NaLaHfSnO6 (R3); RPA@r2SCAN (remark: doubtful: it includes the strain energy of another functional's geometry); energy of mixing from NaLaSn2O6 and NaLaHf2O6 in the R3 structure: -8.733 meV/atom